Computed values

Crystal & Symmetry & Functional & Shortest Sn–X distance (X any atom) [Å] \\
\hline
SnHfO4 & P2_1/c & PBEsol & 2.056 \\
SnCdO3 & C2/m & PBEsol & 1.968 \\
ordered Si0.5Sn0.5 & Pm & PBE & 2.578 \\